Relaxed structures from a DFT study of an As dangling bond (backed by one As, one Ga and one In) near the interface of Al2O3 on As-terminated In0.5Ga0.5As(001)

They can include metastable forms and reference structures, such as a clean host or a free molecule. Learned potentials proposed many of the starting structures, and made any amorphous part.

A reaction's end (Al58As56Ga24H7In24NO81), relaxed in r2SCAN:
251
Lattice="11.849 0 0 0 11.7451 0 -0.5169 -0.4714 31.2563" pbc="T T T"
As 0.912 0.753 0.211
As 4.129 4.715 0.21
As 8.098 7.745 0.249
As 7.945 2.085 0.252
As 10.627 4.84 0.393
H 5.238 5.735 0.42
As 0.651 6.504 0.494
As 3.442 9.362 0.644
As 9.575 9.707 0.643
In 11.777 2.762 1.558
In 5.766 8.724 1.554
Ga 2.62 11.48 1.601
Ga 8.498 0.011 1.746
In 5.698 2.942 1.684
Ga 8.978 5.945 1.849
Ga 2.598 5.718 1.899
In 11.665 8.613 1.879
As 4.071 1.313 3.008
As 10.055 1.396 3.107
As 7.357 4.426 3.105
As 4.15 7.198 3.18
As 7.217 10.185 3.203
As 1.384 4.123 3.293
As 1.359 10.144 3.297
As 10.101 7.293 3.506
Ga 8.651 2.839 4.568
In 5.612 11.668 4.634
Ga 2.807 2.73 4.669
In 5.675 5.719 4.683
Ga 2.764 8.647 4.666
In 11.547 11.624 4.663
In 11.677 5.647 4.767
Ga 8.609 8.758 4.754
As 1.374 1.305 6.117
As 7.274 1.374 6.066
As 7.235 7.24 6.148
As 4.074 10.163 6.135
As 4.12 4.212 6.155
As 9.974 4.24 6.151
As 1.401 7.198 6.154
As 9.985 10.192 6.19
Ga 8.611 -0.078 7.585
In 5.71 2.776 7.634
In 11.621 2.783 7.586
Ga 2.737 5.71 7.582
Ga 8.615 5.763 7.585
In 5.659 8.707 7.633
In 11.604 8.665 7.6
Ga 2.703 11.595 7.613
As 9.996 1.342 9.049
As 1.347 4.284 9.049
As 4.059 7.188 9.049
As 4.078 1.317 9.085
As 7.263 4.307 9.077
As 9.972 7.219 9.067
As 1.334 10.143 9.081
As 7.266 10.197 9.067
In 11.58 -0.121 10.536
Ga 2.71 2.82 10.509
Ga 8.653 2.831 10.489
In 11.554 5.718 10.516
Ga 2.682 8.627 10.511
Ga 8.61 8.719 10.535
In 5.682 -0.124 10.585
In 5.621 5.741 10.552
As 1.306 1.41 11.967
As 7.29 1.426 11.987
As 10 4.223 12.009
As 4.046 4.253 12.044
As 1.283 7.181 11.984
As 7.207 7.241 11.981
As 4.081 10.065 11.95
As 9.991 10.175 12.019
Ga 2.711 -0.135 13.265
Ga 8.561 5.709 13.35
Ga 8.674 -0.004 13.445
In 5.714 2.844 13.536
Ga 2.585 5.682 13.463
In 11.563 8.657 13.481
In 11.609 2.829 13.577
In 5.621 8.646 13.555
As 4.049 1.259 14.765
As 9.841 7.145 14.816
As 1.309 10.296 14.767
As 7.262 10.306 14.814
As 3.888 7.134 14.93
As 7.253 4.417 15.025
As 10.035 1.38 15.092
As 1.303 4.282 15.139
Ga 8.603 8.801 16.193
Ga 2.738 8.941 16.223
In 5.541 -0.167 16.363
Ga 2.717 2.541 16.402
In 11.391 5.812 16.445
Ga 8.63 2.935 16.462
In 5.458 5.719 16.516
In -0.193 -0.161 16.573
As 0.455 8.115 17.412
As 6.482 7.969 17.505
H 8.392 0.298 17.69
As 4.538 3.506 17.698
As 2.054 0.569 17.755
As 7.288 1.339 17.772
As 4.576 9.62 17.836
As 10.372 9.575 17.773
As 9.986 4.463 18.241
H 2.326 6.406 18.17
H 3.757 6.678 18.871
H 0.565 7.834 18.896
N 2.755 6.784 19.012
H 2.599 7.788 18.995
Al 3.061 3.843 19.483
O 9.618 -0.23 19.746
O 1.444 4.528 19.726
Al -0.132 3.697 19.848
O 6.925 5.881 19.816
Al 6.95 7.819 19.896
O 0.024 1.919 19.983
Al 8.68 5.697 19.972
Al 1.6 1.015 20.09
Al 7.5 1.714 20.208
O 6.969 9.596 20.177
O 4.572 0.303 20.33
O 8.82 7.478 20.387
Al 10.424 1.041 20.518
O 9.162 2.33 20.526
Al 8.376 10.638 20.514
O 2.804 2.407 20.648
O 3.937 5.017 20.607
O 6.122 2.75 20.729
Al 5.692 10.801 20.681
Al 4.538 1.896 20.839
Al 2.216 5.929 20.83
Al 5.543 5.696 20.898
O 7.18 0.138 20.986
O 5.502 7.476 21.092
O 1.194 -0.154 21.301
O 0.45 6.43 21.497
O 2.732 7.533 21.521
O 11.181 3.876 21.569
O 8.786 4.959 21.604
Al 9.905 8.23 21.657
O -0.252 8.885 21.863
O 9.179 9.855 21.879
Al 9.381 3.325 22.016
Al 4.239 8.289 22.075
O 4.806 10.011 22.057
O 10.55 0.73 22.287
O 2.049 4.813 22.398
O 6.308 5.113 22.426
Al 1.154 7.835 22.408
Al 0.692 10.387 22.406
O 4.447 2.647 22.533
Al 6.223 3.316 22.475
Al 0.269 5.029 22.547
O 7.84 2.547 22.651
Al 2.762 3.275 22.751
Al 7.981 5.893 22.931
O 9.337 7.159 22.987
O 1.958 9.399 23.098
Al 9.775 10.842 23.226
Al -0.376 1.855 23.322
O 1.294 2.469 23.3
Al 4.835 10.971 23.61
O 10.144 2.984 23.666
O 5.931 0.745 23.75
O 4.181 7.72 23.778
O 11.442 10.725 23.841
O 8.512 0.018 24.016
Al 7.517 1.476 24.021
O 3.575 0.513 24.128
O 1.293 7.253 24.097
O 7.149 7.06 24.239
O 6.164 3.147 24.325
O -0.344 5.159 24.258
Al 4.67 1.945 24.435
O 8.373 4.848 24.387
O 6.179 10.007 24.396
O 9.096 9.438 24.536
O 3.267 3.334 24.62
Al 8.863 7.716 24.623
Al 2.63 8.549 24.585
Al 5.47 7.188 24.834
Al 10.029 4.287 24.878
O 3.811 9.97 24.879
O 0.032 1.407 25
Al 7.761 10.45 24.98
Al 6.746 4.616 25.118
Al 1.571 2.418 25.198
O 5.191 5.48 25.298
Al 0.884 6.012 25.318
Al -0.086 -0.274 25.406
Al 3.055 -0.29 25.684
O 7.934 1.656 25.816
Al 3.674 4.625 25.825
O 2.552 5.91 25.954
O 9.616 6.958 25.958
Al 5.36 9.859 26.017
O 1.395 10.754 25.959
O 1.016 3.736 26.215
O 2.494 1.326 26.275
O 4.972 1.979 26.265
O 2.271 8.441 26.336
O 9.913 3.453 26.436
O 5.389 8.103 26.355
O 10.363 0.048 26.487
Al 9.561 1.668 26.605
O 7.15 10.283 26.616
Al 6.59 2.319 26.77
O 6.874 4.078 26.766
O 0.349 6.678 26.891
O 4.449 11.124 26.899
Al 10.653 7.53 27.224
O 11.18 9.239 27.259
Al 1.172 9.556 27.349
Al 3.532 2.038 27.541
O 3.544 3.857 27.463
Al 2.187 6.981 27.478
Al 1.14 3.672 27.965
Al 10.653 10.812 27.99
Al 5.248 7.624 28.083
Al 9.73 3.716 28.291
O 3.874 6.532 28.271
Al 7.715 10.029 28.281
O 9.405 1.944 28.373
O 6.922 2.014 28.437
Al 6.794 4.839 28.357
O 6.626 6.572 28.433
O 8.411 8.473 28.393
O 0.49 11.118 28.385
O 1.868 2.135 28.604
O -0.46 4.111 28.675
O 1.719 5.298 28.704
O 1.795 8.438 28.669
O 9.08 11.124 28.725
Al 4.774 11.221 28.667
O 8.505 4.917 28.757
O 10.379 6.765 28.823
O 4.725 9.163 28.81
O 4.473 1.343 28.913
Al 3.652 4.895 28.989
O 6.57 11.175 29.039
Al 8.473 6.861 29.089
Al 8.033 0.815 29.22
O 5.457 4.099 29.229
O 2.993 11.043 29.194
Al 1.567 0.465 29.348
Al -0.051 5.74 29.342
Al 3.073 9.278 29.596
Al 5.694 2.354 29.71
H 9.483 9.448 30.472

A reaction's end (Al58As56Ga24H7In24NO81), relaxed in r2SCAN:
251
Lattice="11.849 0 0 0 11.7451 0 -0.5169 -0.4714 31.2563" pbc="T T T"
As 0.943 0.747 0.235
As 7.95 2.09 0.245
As 4.137 4.703 0.201
As 8.127 7.736 0.263
As 10.65 4.823 0.396
H 5.245 5.725 0.405
As 0.669 6.492 0.49
As 3.484 9.359 0.64
As 9.61 9.699 0.644
In 11.807 2.756 1.575
In 5.806 8.715 1.559
Ga 2.66 11.469 1.611
Ga 8.531 0.003 1.746
In 5.728 2.935 1.688
Ga 2.625 5.705 1.901
Ga 9.014 5.929 1.861
In 11.7 8.6 1.887
As 4.119 1.295 3.022
As 10.093 1.376 3.117
As 7.396 4.407 3.119
As 4.195 7.179 3.179
As 7.27 10.163 3.216
As 1.429 4.106 3.306
As 1.405 10.122 3.306
As 10.148 7.271 3.518
Ga 8.697 2.816 4.581
In 5.67 11.65 4.646
Ga 2.859 2.708 4.682
In 5.722 5.706 4.697
Ga 2.82 8.624 4.673
In 11.596 11.602 4.674
In 11.729 5.63 4.784
Ga 8.665 8.734 4.775
As 1.438 1.27 6.133
As 7.339 1.341 6.088
As 4.144 10.128 6.144
As 4.186 4.18 6.172
As 10.037 4.206 6.164
As 1.475 7.164 6.17
As 7.301 7.205 6.17
As 10.057 10.156 6.215
Ga 8.684 -0.112 7.608
In 11.687 2.749 7.6
Ga 2.81 5.675 7.606
Ga 8.688 5.722 7.608
In 11.687 8.627 7.623
Ga 2.778 11.556 7.626
In 5.781 2.745 7.656
In 5.732 8.678 7.651
As 4.166 1.263 9.104
As 10.077 1.301 9.076
As 1.425 4.236 9.068
As 7.35 4.257 9.109
As 4.152 7.143 9.075
As 10.065 7.165 9.09
As 1.435 10.089 9.107
As 7.351 10.152 9.092
Ga 2.793 2.763 10.518
Ga 8.739 2.78 10.534
Ga 8.713 8.671 10.55
In 11.669 11.568 10.544
In 5.721 5.701 10.583
In 11.638 5.655 10.554
Ga 2.794 8.579 10.551
In 5.775 11.575 10.618
As 1.403 1.338 11.978
As 7.395 1.358 12.04
As 4.142 4.187 12.042
As 1.384 7.123 12.004
As 7.34 7.184 12.005
As 4.212 10.002 12.009
As 10.091 10.125 12.041
As 10.097 4.155 12.07
Ga 2.813 -0.192 13.288
Ga 8.679 5.667 13.414
Ga 8.794 -0.068 13.507
Ga 2.692 5.61 13.464
In -0.176 8.611 13.491
In -0.157 2.703 13.615
In 5.807 2.797 13.554
In 5.815 8.604 13.608
As 4.152 1.2 14.785
As 1.429 10.219 14.792
As 4.066 7.036 14.89
As 9.998 7.102 14.882
As 7.486 10.214 14.94
As 1.413 4.172 15.118
As 7.338 4.363 15.054
As 10.158 1.259 15.202
Ga 2.905 8.812 16.139
In 5.657 -0.239 16.353
Ga 2.797 2.468 16.413
In 11.511 5.654 16.444
Ga 8.835 8.692 16.399
Ga 8.7 2.872 16.483
In 5.548 5.657 16.586
In -0.031 11.411 16.686
As 0.892 7.79 17.413
As 6.588 7.93 17.516
H 8.409 0.293 17.777
As 2.155 0.555 17.829
As 7.302 1.331 17.792
As 4.538 3.483 17.768
As 4.658 9.553 17.794
As 10.803 9.297 18.043
As 9.936 4.477 18.232
H 2.619 6.52 18.354
N 2.011 7.096 18.944
H 2.591 7.909 19.152
Al 2.973 3.938 19.454
H 2.26 9.873 19.623
O 9.625 -0.288 19.725
O 1.335 4.566 19.673
H 1.561 9.643 19.735
Al -0.215 3.702 19.833
O 6.851 5.92 19.826
Al 6.901 7.861 19.921
O -0.031 1.924 19.952
Al 8.606 5.727 19.963
Al 1.563 1.07 20.123
Al 7.45 1.754 20.221
O 6.923 9.64 20.181
O 4.549 0.362 20.33
O 3.782 5.234 20.449
O 8.762 7.5 20.399
Al 10.382 1.023 20.5
O 9.129 2.322 20.514
Al 8.34 10.662 20.525
O 2.741 2.499 20.651
O 6.084 2.809 20.705
Al 2.004 6.047 20.736
Al 5.657 10.853 20.698
Al 4.489 1.976 20.776
Al 5.423 5.78 20.857
O 7.16 0.175 20.995
O 5.436 7.549 21.091
O 1.16 -0.042 21.391
O 0.309 6.487 21.533
O 2.635 7.577 21.509
O 11.12 3.89 21.556
O 8.718 4.971 21.586
Al 9.878 8.248 21.652
O -0.296 8.949 21.886
O 9.127 9.865 21.889
Al 9.33 3.34 21.999
O 4.737 10.059 22.05
Al 4.148 8.336 22.064
O 10.494 0.737 22.276
O 1.97 4.86 22.327
O 6.215 5.168 22.386
Al 1.082 7.875 22.44
Al 0.656 10.443 22.435
O 4.394 2.717 22.49
Al 6.168 3.372 22.452
Al 0.2 5.048 22.543
O 7.78 2.575 22.624
Al 2.694 3.325 22.691
Al 7.916 5.927 22.904
O 9.292 7.178 22.98
O 1.912 9.434 23.117
Al 9.729 10.851 23.235
Al 11.426 1.871 23.303
O 1.233 2.529 23.281
Al 4.779 11.012 23.605
O 5.872 0.788 23.725
O 10.087 2.996 23.651
O 4.121 7.756 23.768
O 11.394 10.761 23.862
O 8.46 0.041 24.008
Al 7.465 1.501 23.997
O 3.522 0.555 24.118
O 1.238 7.28 24.119
O 7.099 7.09 24.223
O 6.111 3.191 24.3
O -0.399 5.176 24.256
Al 4.616 1.994 24.409
O 8.318 4.877 24.362
O 6.127 10.051 24.389
O 9.048 9.46 24.536
O 3.216 3.38 24.59
Al 8.819 7.735 24.615
Al 2.584 8.578 24.596
Al 5.417 7.22 24.813
Al 9.971 4.306 24.856
O 3.762 10.009 24.879
O -0.001 1.445 24.986
Al 7.712 10.474 24.975
Al 6.697 4.649 25.106
Al 1.532 2.468 25.171
O 5.146 5.514 25.29
Al 0.84 6.012 25.328
Al -0.12 -0.229 25.414
Al 3.01 -0.246 25.678
O 7.884 1.687 25.797
Al 3.63 4.657 25.811
O 2.518 5.95 25.952
O 9.571 6.989 25.96
Al 5.31 9.891 26.01
O 1.357 10.794 25.972
O 4.927 2.023 26.244
O 0.983 3.792 26.195
O 2.449 1.375 26.259
O 5.344 8.131 26.337
O 2.233 8.479 26.347
O 9.867 3.479 26.419
O 10.324 0.084 26.486
Al 9.511 1.697 26.591
O 7.105 10.301 26.612
Al 6.546 2.35 26.758
O 6.839 4.109 26.752
O 0.312 6.699 26.9
O 4.411 11.17 26.89
Al 10.617 7.557 27.222
O 11.145 9.268 27.263
Al 1.136 9.59 27.36
Al 3.494 2.069 27.528
O 3.5 3.888 27.452
Al 2.153 7.013 27.477
Al 1.113 3.703 27.95
Al 10.614 10.842 27.987
Al 5.217 7.65 28.066
Al 9.697 3.742 28.275
Al 6.765 4.869 28.344
O 3.842 6.562 28.269
Al 7.675 10.054 28.277
O 6.881 2.041 28.426
O 9.363 1.972 28.359
O 6.596 6.602 28.426
O 8.376 8.501 28.403
O 0.448 11.151 28.393
O 1.83 2.161 28.595
O 11.358 4.139 28.652
O 1.692 5.321 28.703
O 1.762 8.467 28.678
O 9.041 11.149 28.719
Al 4.74 11.254 28.656
O 8.475 4.941 28.752
O 10.348 6.792 28.826
O 4.7 9.194 28.786
O 4.436 1.375 28.903
Al 3.621 4.921 28.979
O 6.533 11.207 29.031
Al 8.445 6.886 29.09
Al 7.995 0.841 29.207
O 5.426 4.127 29.21
O 2.962 11.064 29.187
Al 1.54 0.49 29.348
Al -0.078 5.763 29.332
Al 3.055 9.299 29.591
Al 5.658 2.385 29.703
H 9.52 9.428 30.471

A reaction's end (Al58As56Ga24H7In24NO81), relaxed in r2SCAN:
251
Lattice="11.849 0 0 0 11.7451 0 -0.5169 -0.4714 31.2563" pbc="T T T"
As 0.92 0.747 0.217
As 7.94 2.073 0.241
As 4.135 4.719 0.21
As 8.111 7.751 0.254
As 10.652 4.858 0.403
H 5.243 5.743 0.395
As 0.676 6.523 0.499
As 3.461 9.368 0.641
As 9.594 9.712 0.638
In 11.801 2.772 1.558
In 5.786 8.734 1.557
Ga 2.642 11.488 1.601
Ga 8.517 0.017 1.747
In 5.717 2.956 1.687
Ga 2.622 5.731 1.906
Ga 9.001 5.959 1.858
In 11.688 8.631 1.885
As 4.096 1.324 3.01
As 10.079 1.407 3.104
As 7.384 4.437 3.107
As 4.179 7.21 3.183
As 7.243 10.193 3.206
As 1.41 4.133 3.295
As 1.389 10.157 3.303
As 10.129 7.307 3.512
In 5.647 -0.057 4.638
Ga 8.685 2.854 4.571
Ga 2.841 2.747 4.673
In 5.712 5.739 4.689
Ga 2.801 8.664 4.673
In 11.581 11.647 4.665
In 11.713 5.666 4.773
Ga 8.644 8.777 4.762
As 1.412 1.324 6.122
As 7.312 1.392 6.071
As 4.115 10.181 6.139
As 4.159 4.231 6.157
As 10.012 4.256 6.153
As 1.442 7.214 6.16
As 7.275 7.258 6.155
As 10.026 10.212 6.194
Ga 8.657 -0.055 7.592
In 5.755 2.802 7.639
In 11.666 2.808 7.593
Ga 2.784 5.732 7.592
Ga 8.661 5.784 7.591
In 5.706 8.732 7.641
In 11.653 8.691 7.605
Ga 2.748 11.618 7.618
As 4.126 1.343 9.088
As 10.045 1.366 9.057
As 1.397 4.304 9.058
As 7.312 4.33 9.084
As 4.108 7.213 9.058
As 10.025 7.241 9.069
As 1.386 10.167 9.088
As 7.319 10.22 9.075
In 11.637 -0.092 10.544
Ga 2.763 2.843 10.522
Ga 8.707 2.86 10.5
In 11.613 5.748 10.525
Ga 2.74 8.658 10.526
Ga 8.676 8.746 10.54
In 5.735 -0.093 10.587
In 5.679 5.773 10.561
As 1.363 1.432 11.984
As 7.349 1.449 11.992
As 4.1 4.287 12.048
As 10.062 4.252 12.019
As 1.336 7.216 11.993
As 7.275 7.271 11.983
As 4.139 10.105 11.96
As 10.06 10.199 12.029
Ga 2.758 -0.116 13.297
Ga 8.741 0.024 13.448
Ga 8.639 5.754 13.358
In 5.771 2.874 13.531
Ga 2.651 5.729 13.472
In -0.205 8.705 13.511
In 5.701 8.693 13.549
In -0.177 2.86 13.591
As 4.102 1.303 14.773
As 9.912 7.193 14.838
As 1.428 10.279 14.825
As 7.351 10.333 14.829
As 3.982 7.182 14.911
As 7.335 4.434 15.012
As 10.111 1.392 15.102
As 1.363 4.326 15.148
Ga 8.69 8.84 16.246
In 5.613 -0.125 16.341
Ga 2.772 2.589 16.413
Ga 2.825 8.869 16.355
Ga 8.704 2.959 16.453
In 5.545 5.755 16.467
In 11.46 5.862 16.467
In -0.116 -0.168 16.574
As 6.564 8.003 17.505
As 0.555 8.13 17.474
H 8.425 0.348 17.701
As 7.326 1.396 17.747
As 4.577 3.562 17.733
As 2.099 0.632 17.767
As 10.47 9.59 17.846
As 4.698 9.696 17.863
As 10.003 4.513 18.246
H 2.43 6.217 18.182
N 3.131 6.928 18.35
H 4.012 6.476 18.548
H 0.753 7.822 18.946
H 2.873 7.522 19.126
Al 3.042 3.904 19.471
O 9.579 -0.215 19.761
O 1.436 4.629 19.771
O 6.887 5.878 19.828
Al -0.152 3.738 19.866
Al 6.929 7.822 19.9
O 0.003 1.953 19.982
Al 8.647 5.693 19.978
Al 1.581 1.044 20.084
Al 7.471 1.732 20.181
O 6.947 9.585 20.204
O 4.486 0.327 20.337
O 8.785 7.469 20.399
Al 10.402 1.058 20.512
O 9.132 2.342 20.526
Al 8.324 10.658 20.52
O 3.857 5.082 20.642
Al 5.606 10.788 20.584
O 2.761 2.47 20.677
O 6.097 2.771 20.725
Al 4.508 1.926 20.817
O 7.101 0.152 20.921
Al 5.502 5.712 20.906
Al 2.16 5.806 21.062
O 5.453 7.484 21.08
O 1.148 -0.142 21.274
O 2.655 7.498 21.414
O 11.152 3.861 21.592
O 8.752 4.953 21.612
O 0.409 6.375 21.593
Al 9.851 8.237 21.66
O -0.294 8.877 21.841
O 9.141 9.865 21.879
Al 9.345 3.317 22.026
Al 4.165 8.296 22.025
O 4.745 10.011 22.012
O 10.506 0.738 22.289
O 6.265 5.11 22.43
Al 1.093 7.837 22.39
Al 0.665 10.387 22.371
O 4.427 2.634 22.531
Al 6.195 3.309 22.477
O 1.987 4.746 22.528
Al 0.187 4.984 22.633
O 7.811 2.538 22.659
Al 2.723 3.184 22.762
Al 7.944 5.889 22.934
O 9.304 7.154 22.992
O 1.946 9.38 23.033
Al 9.75 10.847 23.216
O 1.254 2.393 23.319
Al 11.421 1.835 23.351
Al 4.809 10.958 23.573
O 10.115 2.996 23.684
O 4.118 7.696 23.725
O 5.906 0.727 23.755
O 11.425 10.721 23.818
O 8.484 0.01 24.013
Al 7.485 1.467 24.028
O 3.547 0.495 24.117
O 1.248 7.279 24.089
O 7.107 7.055 24.229
O 6.133 3.13 24.328
O -0.398 5.163 24.321
Al 4.647 1.921 24.443
O 8.326 4.844 24.396
O 6.149 9.986 24.367
O 9.075 9.428 24.531
O 3.232 3.282 24.628
Al 8.827 7.708 24.628
Al 2.594 8.549 24.565
Al 5.413 7.169 24.792
O 3.781 9.949 24.848
Al 9.97 4.287 24.913
O -0.033 1.388 25.032
Al 7.729 10.433 24.959
Al 6.695 4.608 25.117
Al 1.532 2.373 25.22
O 5.134 5.463 25.271
Al 0.835 6.059 25.323
Al -0.124 -0.306 25.405
Al 3.032 -0.317 25.671
O 7.912 1.645 25.818
Al 3.619 4.599 25.813
O 2.495 5.884 25.941
O 1.367 10.72 25.934
O 9.585 6.945 25.959
Al 5.333 9.832 25.989
O 0.987 3.676 26.24
O 2.468 1.282 26.285
O 4.951 1.949 26.268
O 5.344 8.075 26.322
O 2.25 8.418 26.324
O 10.322 0.01 26.485
O 9.871 3.439 26.457
Al 9.544 1.646 26.607
O 7.121 10.244 26.595
Al 6.567 2.307 26.77
O 6.831 4.071 26.763
O 0.313 6.686 26.904
O 4.426 11.091 26.878
Al 10.604 7.524 27.242
O 11.158 9.224 27.263
Al 1.151 9.534 27.343
Al 3.509 2.017 27.54
O 3.524 3.837 27.454
Al 2.158 6.96 27.48
Al 1.111 3.644 27.98
Al 10.633 10.794 27.994
Al 5.219 7.601 28.056
Al 9.702 3.688 28.31
O 3.848 6.507 28.252
Al 7.699 10 28.26
O 9.393 1.911 28.379
O 6.91 2 28.434
Al 6.767 4.826 28.358
O 6.601 6.562 28.429
O 8.414 8.446 28.365
O 0.473 11.106 28.373
O 1.859 2.115 28.614
Al 4.758 11.198 28.646
O 11.363 4.085 28.691
O 1.693 5.277 28.702
O 1.782 8.423 28.663
O 9.058 11.094 28.725
O 8.475 4.893 28.768
O 10.352 6.739 28.835
O 4.71 9.14 28.788
O 4.462 1.318 28.904
Al 3.628 4.873 28.98
O 6.554 11.151 29.016
Al 8.451 6.843 29.098
Al 8.011 0.787 29.215
O 5.432 4.077 29.223
O 2.978 11.021 29.176
Al 1.556 0.443 29.346
Al -0.079 5.714 29.359
Al 3.063 9.26 29.587
Al 5.678 2.333 29.706
H 9.506 9.441 30.466
